Calculated properties

melt-quenched amorphous Ge–As–Se (5 at.% Ge, 23 at.% As and 72 at.% Se) was studied in r2SCAN+rVV10 (remark: a learned potential made the glass), where its mean Born charge (As) equals 1.70 e, its mean Born charge (Ge) equals 2.45 e and its mean Born charge (Se) equals -0.71 e.
melt-quenched amorphous HfYAlLaOx (Hf:Y:Al:La = 48:20:17:15) was studied in r2SCAN+rVV10 (remark: a learned potential made the glass), where its mean Born charge (Al) equals 2.87 e, its mean Born charge (Hf) equals 4.79 e, its mean Born charge (La) equals 4.17 e, its mean Born charge (O) equals -2.41 e and its mean Born charge (Y) equals 3.86 e.